## a-TiO2 (4.1 OH/nm²), reaction O-H* + TiCl4 → O-TiCl3* + HCl at a full inhibitor layer of bis(dimethylamino)dimethylsilane (bound by SiMe2(NMe2)2 + H* → SiC4H12N* + C2H7N; 2.0 per nm²), at a gas pressure of 10 Pa, in a 1.46 nm² simulation cell
transition-state theory on HSE06-D3(BJ)//r²SCAN+rVV10 results
remark: not checked against measurements; from a constrained structure, not a true saddle; one patch of a glass that a learned potential made; the products lie above the transition state; with estimated vibrations
Arrhenius activation energy of the reaction from the adsorbed state (250 °C): 0.24 eV
log10 of the rate constant of the reaction from the adsorbed state in s⁻¹ (250 °C): 9.3
log10 of the reaction probability per collision (250 °C): -4.0

## anatase-type TiO2 doped with 2 Ti-site Sb and 2 O-site N per 8 formula units, Pmm2 symmetry, lowest in energy of the configurations tested, relaxed at zero stress, axes as in ideal anatase (a ≤ b)
PBEsol on r²SCAN+rVV10 geometries results
remark: this method missed its lab check
optical permittivity along a: 6.80
optical permittivity along b: 6.13
optical permittivity along c: 6.42

## α-quartz SiO2, silicon–oxygen divacancy (V_{Si}–V_{O}), charge -1, spin 1/2, about C1 symmetry, nucleus: Si with 4 O at 1.59 to 1.65 Å, 1.59 Å from the atom with the most spin
DFT-HSE06 results
remark: the isotropic part lacks core polarization
isotropic ²⁹Si hyperfine coupling a: 24.3 MHz
axial ²⁹Si hyperfine coupling b (A∥ = a + 2b): -1.68 MHz

## R3m InGaZnO4 with 6.25% of the O atoms replaced by H (3.1×10²¹ cm⁻³), crystal with Ga and Zn in separate layers, periodic array of neutral dopants, site beside 1 Ga and 3 Zn, at the undoped r2SCAN lattice, no spin-orbit coupling
TASK on r²SCAN geometries results
remark: not checked against measurements
number of free electrons per dopant: 1

## amorphous InGaZnO4 with 6.9 OH per nm², C atom (in CH4AlO; bonded to 3 H and Al) of the adsorbed product of the step O-AlMe2* + H2O → O-AlMe(OH)* + CH4 (earlier: AlMe3 monomer binds at O-H and loses Me as CH4), coverage 0.86 per nm²
r²SCAN ΔSCF on r²SCAN+rVV10 geometries results
remark: not checked against measurements; one small patch, and a learned potential made the glass; the surface is metastable, as it has a lower form; the product may have lower forms
core-level C 1s binding-energy shift (relative to C bonded to 3 H and Al in gaseous AlMe3): -1.65 eV
initial-state part of the C 1s shift (relative to C bonded to 3 H and Al in gaseous AlMe3): -0.82 eV
final-state (screening) part of the C 1s shift (relative to C bonded to 3 H and Al in gaseous AlMe3): -0.83 eV

## cyclo[CH2CH2CH2CHCHCH] adsorbed on Si-terminated C49-TiSi2(021) (axes a < c < b)
rev-vdW-DF2 results
remark: the surface itself rearranges
net Bader charge on the adsorbate: -1.62 e
work function change on adsorption (one adsorbate per 1.36 nm²): -0.65 eV
highest harmonic wavenumber of the adsorbate: 2973 cm-1

## bare Mo(110), surface Mo atom (bonded to 10 Mo, and to O of the adsorbate; 0.1 Å above the adsorbate-free surface's top heavy atom) beside intact adsorbed SiMe3(OEt), coverage 0.89 per nm²
r²SCAN ΔSCF on r²SCAN+rVV10 geometries results
remark: its lab check passed, but had no case like this
core-level Mo 3d5/2 binding energy (from the Fermi level, calibrated to one measured line): 227.85 eV
core-level Mo 3d5/2 binding-energy shift (relative to the substrate's own line): -0.04 eV
initial-state part of the Mo 3d5/2 shift (relative to the substrate's own line): 0.12 eV
final-state (screening) part of the Mo 3d5/2 shift (relative to the substrate's own line): -0.16 eV

## CF3 on a clean silicon (100) surface, p(2×2) reconstruction with asymmetric (buckled) dimers, molecular adsorbate, areal density 0.85 nm⁻²
r²SCAN+rVV10 results
remark: this method missed its lab check; at best metastable, as a reacted form is lower in r2SCAN+rVV10
adsorption energy (negative if bound): -2.92 eV

## amorphous Ga2O3 containing an H_i defect, charge state -1, H bonded to Ga (1.54 Å), closest O 2.48 Å away from H
DFT-r2SCAN results
remark: a learned potential made the glass; this method's wavenumbers just missed their lab check
highest harmonic wavenumber of H: 1999 cm-1
Bader charge of H: -0.41 e

## polar orthorhombic HfO2 (space group Pca2_1) with 12.5% of the cations replaced by Ta and 6.25% of the anions replaced by N, relaxed lattice parameters and positions (zero stress), one Hf28Ta4O60N4 SQS, no configurational averaging
r²SCAN+rVV10 results
remark: not checked against measurements
calculated band gap (counting any defect levels): 3.53 eV

## interstitial F at the (211) twin boundary in θ-CuAl2, one solute atom per 0.74 nm²
RPBE results
remark: not checked against measurements
segregation energy from an interstitial site in bulk CuAl2 (negative if bound) (most stable site): -0.38 eV

## clean W(110) surface, reaction [C4H3N]H* + HfCl4 → [C4H3N]HfCl3* + HCl at a full inhibitor layer of pyrrole (bound by pyrrole → C4H4N* + ½ H2; 4.7 per nm²), 1.48 nm² surface unit cell
r²SCAN+rVV10 results
reacting H-Cl distance at the transition state: 2.16 Å
reacting Hf-N distance at the transition state: 2.25 Å
reacting N-H distance at the transition state: 1.36 Å
reacting Hf-Cl distance at the transition state: 2.49 Å

## an O vacancy near the interface of Al2O3 on 4H-SiC(0001), 2.9 Å into the amorphous Al2O3 from interface 1, the Si face, (0001), of 4H-SiC against Al2O3, at a site bonded to 3 Al
HISS results
remark: one site in one model; includes a wider rearrangement of the stack; not converged with the cell's size; a lower structure may be missing; the same calculation in HSE06 missed its lab check
effective correlation energy U (charge +1): -1.87 eV

## α-Al2O3, complex of a F-for-O substitution and a C-for-Al substitution (F_{O}–C_{Al}), charge +2, C1 symmetry, local vibrational mode: the highest of 3
PBEsol at r²SCAN's lattice results
remark: its lab check passed, but had no case like this
harmonic wavenumber: 1401 cm-1

## 2nd TS of Si-O scission in SiO2 wet etching (etchant HF, water solvent, cluster model SiF3-OSi(OH)2F), 3 further explicit waters, etchant at 1 mol/L, associative path; at this point: Si-O forms and H transfer
ωB97M-V/SMD//B3LYP-D4 results
Si-O Wiberg bond order (bond to the leaving group): 0.57
intrinsic atomic orbital charge on the central Si: 2.00 e
intrinsic atomic orbital charge on the leaving O: -1.04 e
Si-O Wiberg bond order (forming bond): 0.25

## m-HfO2, complex of an O vacancy and a Mg-for-Hf substitution (V_{O}–Mg_{Hf}), charge +1, spin 1/2, on the O site with 3 Hf at a mean 2.08 Å, about C1 symmetry, nucleus: Hf with 7 O at 2.04 to 2.26 Å, 4.62 Å from the atom with the most spin
r²SCAN on HSE06 geometries results
remark: this charge is never the stable one; the isotropic part lacks core polarization
isotropic ¹⁷⁷Hf hyperfine coupling a: 3.03 MHz
axial ¹⁷⁷Hf hyperfine coupling b (A∥ = a + 2b): 1.11 MHz